Computed values

Formula & Case & Theory & Remark & Result \\
\hline
amorphous SiO$_2$ surface with an OH density of 4.1 nm⁻² & reaction [C4H12NSi]* + RuCpEt(CO)2 → [C4H12NSi]Ru(C5H5)Et(CO)* + CO (RuCpEt(CO)2 = dicarbonyl(cyclopentadienyl)(ethyl)ruthenium) at a full inhibitor layer of bis(dimethylamino)dimethylsilane (bound by SiMe2(NMe2)2 + H* → SiC4H12N* + C2H7N; 2.1 per nm²), at a gas pressure of 10 Pa, in a 1.45 nm² simulation cell & transition-state theory on optB88-vdW//r2SCAN+rVV10 & not checked against measurements; from a constrained structure, not a true saddle; one patch of a glass that a learned potential made; the slab has a lower form; with estimated vibrations & log10 of the rate constant of the reaction from the adsorbed state in s⁻¹ (250 °C) -11.6 \\
amorphous HfO$_2$ surface with an OH density of 6.7 nm⁻² & reaction O-H* + Hf(NEtMe)4 → O-Hf(NEtMe)3* + HNEtMe (Hf(NEtMe)4 = tetrakis(ethylmethylamido)hafnium) at a full inhibitor layer of bis(dimethylamino)dimethylsilane (bound by SiMe2(NMe2)2 + H* → SiC4H12N* + C2H7N; 1.7 per nm²), at a gas pressure of 10 Pa, in a 1.19 nm² simulation cell & transition-state theory on r2SCAN+rVV10 & not checked against measurements; a surface atom is drawn up, over an unknown barrier; an unconfirmed saddle; one patch of a glass that a learned potential made; with estimated vibrations & log10 of the rate constant of the reaction from the adsorbed state in s⁻¹ (250 °C) -5.8; log10 of the reverse rate constant in s⁻¹ (250 °C) 3.1; log10 of the reaction probability per collision (250 °C) -17.4 \\
bare (111) face of copper & reaction [C6H5N]H* + SiH2(NEt2)2 → [C6H5N]SiH2(NEt2)* + HNEt2 (SiH2(NEt2)2 = bis(diethylamino)silane) at a full inhibitor layer of aniline (bound by aniline → C6H6N* + ½ H2; 5.4 per nm²), less one molecule per cell,, at a gas pressure of 10 Pa, in a 1.48 nm² simulation cell & transition-state theory on r2SCAN+rVV10 & not checked against measurements; a higher saddle may lie on the way; an unconfirmed saddle; with estimated vibrations & log10 of the net rate per site in s⁻¹, ignoring competing reactions (150 °C) -24.9; log10 of the net rate per site in s⁻¹, ignoring competing reactions (250 °C) -20.7; log10 of the net rate per site in s⁻¹, ignoring competing reactions (350 °C) -17.8 \\
bare (111) face of rhodium & reaction Hf(NMe2)4 → Hf(NMe2)3* + NMe2* (Hf(NMe2)4 = tetrakis(dimethylamido)hafnium) at a full inhibitor layer of butanethiol (bound by BuSH → C4H9S* + ½ H2; 7.0 per nm²), at a gas pressure of 10 Pa, in a 0.99 nm² simulation cell & transition-state theory on optB88-vdW//r2SCAN+rVV10 & not checked against measurements; a structure isn't fully relaxed; a surface atom is drawn up, over an unknown barrier; from a constrained structure, not a true saddle; its electronic state is in doubt; r2SCAN+rVV10's magnetism here may be an artefact; the final products' energy is unknown; the top may be a constrained point on the way into the layer; with estimated vibrations & log10 of the net rate per site in s⁻¹, ignoring competing reactions (150 °C) -57.3; log10 of the net rate per site in s⁻¹, ignoring competing reactions (250 °C) -47.7; log10 of the net rate per site in s⁻¹, ignoring competing reactions (350 °C) -41.1 \\
clean TiN(100) surface & reaction Ru(chd)(CO)3 → Ru(chd)(CO)2* + CO* (Ru(chd)(CO)3 = tricarbonyl(1,3-cyclohexadiene)ruthenium) at a full inhibitor layer of ethanol (bound by EtOH → C2H5O* + ½ H2; 6.7 per nm²), less one molecule per cell,, in-plane cell area 1.78 nm² & rev-vdW-DF2//r2SCAN+rVV10 & not checked against measurements; an unconfirmed saddle & transition-state energy (relative to the separated reactants) 1.43 eV; activation barrier (from the adsorbed state) 1.98 eV; shift of the transition-state energy by the inhibitor (inhibited less uninhibited surface, each at its best site) 1.89 eV \\
W native oxide, modeled as a-WO$_3$ with 4.1 OH/nm² & MoCl5 adsorbed on a full inhibitor layer of ethanol (bound by EtOH + OH* → C2H5O* + H2O; 3.4 per nm²), in-plane cell area 1.46 nm² & HSE06-D3(BJ)//r2SCAN+rVV10 & not checked against measurements; one patch of a glass that a learned potential made & molecular adsorption energy (negative if bound) -1.11 eV \\
amorphous MoO3 with 4.1 OH per nm² (a model of molybdenum's native oxide) & reaction O-[C4H12NSi]* + MoO2Cl2 → O-MoO2Cl* + [C4H12NSi]Cl at a full inhibitor layer of bis(dimethylamino)dimethylsilane (bound by SiMe2(NMe2)2 + H* → SiC4H12N* + C2H7N; 2.0 per nm²), less one molecule per cell,, 1.46 nm² cell & HSE06-D3(BJ)//r2SCAN+rVV10 & not checked against measurements; one patch of a glass that a learned potential made & transition-state energy (relative to the separated reactants) 0.79 eV; activation barrier (from the adsorbed state) 1.63 eV; reaction energy (from the separated reactants to the adsorbed products) -0.05 eV; reaction energy (from the separated reactants to the separated products) 0.82 eV \\
hydroxylated rutile SnO$_2$ (110) slab with 4.7 terminal OH/nm² and 4.7 bridging OH/nm² & reaction O-H* + Ru(tmm)(CO)3 → O-Ru(CO)3(tmm·H)* (Ru(tmm)(CO)3 = tricarbonyl(trimethylenemethane)ruthenium) at a full inhibitor layer of (dimethylamino)trimethylsilane (bound by SiMe3(NMe2) + H* → SiC3H9* + C2H7N; 2.3 per nm²), less one molecule per cell,, at a gas pressure of 10 Pa, in a 1.29 nm² simulation cell & transition-state theory on rev-vdW-DF2//r2SCAN+rVV10 & not checked against measurements; sensitive to the slab's thickness; with estimated vibrations & Arrhenius activation energy of the reaction from the adsorbed state (250 °C) 1.26 eV; log10 of the rate constant of the reaction from the adsorbed state in s⁻¹ (250 °C) 0.6; log10 of the reverse rate constant in s⁻¹ (250 °C) 3.2; log10 of the forward rate per site in s⁻¹, ignoring the reverse reaction (250 °C) -8.2 \\
bare (110) face of tungsten & reaction MoOF4 → MoF4* + O* at a full inhibitor layer of aniline (bound by aniline → C6H6N* + ½ H2; 2.7 per nm²), less one molecule per cell,, at a gas pressure of 10 Pa, in a 1.48 nm² simulation cell & transition-state theory on r2SCAN+rVV10 & not checked against measurements; from a constrained structure, not a true saddle; the product can fall back, so it assumes a further step that takes 1 s; with estimated vibrations & log10 of the net rate per site in s⁻¹, ignoring competing reactions (250 °C) 3.4; log10 of the net rate per site in s⁻¹, ignoring competing reactions (400 °C) 2.9; log10 of the net rate per site in s⁻¹, ignoring competing reactions (550 °C) 2.5 \\
bare (0001) face of ruthenium & bis(1-dimethylamino-2-propoxo)nickel adsorbed, in-plane cell area 1.57 nm² & optB88-vdW//r2SCAN+rVV10 & not checked against measurements; the adsorbed molecule has a nearly broken bond & molecular adsorption energy (negative if bound) -2.86 eV \\
(NH$_2$ + H)/Si(100)-(2×1) (1 NH$_2$ and 1 H per dimer, all NH$_2$ on the same side of the row) & reaction Si-H* + Ru(EtCp)2 → Si-Ru(EtCp)* + EtCpH (Ru(EtCp)2 = bis(ethylcyclopentadienyl)ruthenium) at a full inhibitor layer of butanethiol (bound by BuSH + NH2* → C4H9S* + NH3; 3.4 per nm²), less one molecule per cell,, at a gas pressure of 10 Pa, in a 1.18 nm² simulation cell & transition-state theory on r2SCAN+rVV10 & not checked against measurements; its electronic state is in doubt; the separated products may be too high; with estimated vibrations & Arrhenius activation energy of desorption of the gaseous product (250 °C) 1.12 eV; log10 of the prefactor of desorption of the gaseous product in s⁻¹ (250 °C) 21.0; log10 of the rate constant of desorption of the gaseous product in s⁻¹ (250 °C) 10.2 \\
amorphous Al$_2$O$_3$ surface with an OH density of 7.2 nm⁻² & reaction [C8H11O2Si]* + Mo(CO)6 → [C8H11O2Si]Mo(CO)5* + CO at a full inhibitor layer of trimethoxy(phenyl)silane (bound by SiPh(OMe)3 + H* → SiC8H11O2* + CH4O; 1.8 per nm²), less one molecule per cell,, in-plane cell area 1.11 nm² & r2SCAN+rVV10 & one patch of a glass that a learned potential made; the slab has a lower form & reacting Mo-O distance at the transition state 2.82 Å; reacting Mo-C distance at the transition state 2.81 Å \\
a-Si$_3$N$_4$ surface bearing 4.3 NH$_2$ groups and 4.3 NH groups per nm² & reaction [C8H17O3P]H* + Hf(NMe2)4 → [C8H17O3P]Hf(NMe2)3* + HNMe2 (Hf(NMe2)4 = tetrakis(dimethylamido)hafnium) at a full inhibitor layer of octylphosphonic acid (bound by OctPO3H2 + NH2* → PC8H18O3* + NH3; 4.3 per nm²), in-plane cell area 1.16 nm² & ωB97M-V//r2SCAN+rVV10 & not checked against measurements; from a constrained structure, not a true saddle; its edge-sharing tetrahedra may be unusually reactive; one patch of a glass that a learned potential made; the slab has a lower form & transition-state energy (relative to the separated reactants) 2.96 eV; activation barrier (from the adsorbed state) 3.69 eV \\
disordered RuO2 layer on Ru(0001), with 3.8 OH per nm² (a model of ruthenium's native oxide) & reaction [C4H9S]* + MoCl5 → Cl* + [C4H9S]MoCl4 at a full inhibitor layer of butanethiol (bound by BuSH + OH* → C4H9S* + H2O; 3.8 per nm²), 1.57 nm² cell & optB88-vdW//r2SCAN+rVV10 & not checked against measurements; its electronic state is in doubt; one patch of a glass that a learned potential made & reaction energy (from the separated reactants to the adsorbed products) -1.50 eV; reaction energy (from the separated reactants to the separated products) 0.47 eV \\
bare TaN(100) (cubic, distorted) & reaction RuCpEt(CO)2 → C9H9O2Ru* + H* (by C-H scission, with the H going to the surface's N; RuCpEt(CO)2 = dicarbonyl(cyclopentadienyl)(ethyl)ruthenium), in-plane cell area 1.54 nm² & rev-vdW-DF2//r2SCAN+rVV10 & not checked against measurements; a structure isn't fully relaxed; its electronic state is in doubt; the ideal slab's distortion is peculiar to this cell & reaction energy (from the separated reactants to the adsorbed products, with the surface annealed) -1.65 eV \\
amorphous Ta$_2$O$_5$ (4.7 OH per nm²) that has undergone O-H* + MoOCl$_4$ → O-MoOCl$_3$* + HCl & reaction MoOCl3* + H2 → MoHCl3(OH)*, in-plane cell area 1.27 nm² & HSE06-D3(BJ)//r2SCAN+rVV10 & not checked against measurements; one patch of a glass that a learned potential made; the precursor's own reaction is doubtful; the slab has a lower form & activation barrier (from the adsorbed state) 2.06 eV; transition-state energy (relative to the separated reactants) 1.95 eV; reaction energy (from the separated reactants to the adsorbed products, with the surface annealed) 0.38 eV \\